Calculated properties

RPBE-D3//r2SCAN+rVV10 predicts that AlMe2(OiPr) adsorbed on Ge(100)-(2×1), with one Cl on each dimer atom (molecularly adsorbed at 0.78 per nm²) (remark: not checked against measurements; counts from the monomer, though the vapour can be largely dimers; at best metastable, as a reacted form is lower in r2SCAN+rVV10) has an adsorption energy (negative if bound) of -0.40 eV.
RPBE-D3//r2SCAN+rVV10 gives ZrCl₄ adsorbed on bare tetragonal SrTiO₃(001) with TiO₂ termination (molecularly adsorbed at 0.83 per nm²) (remark: not checked against measurements; the real surface's reconstruction is left out) an adsorption energy (negative if bound) of -4.11 eV.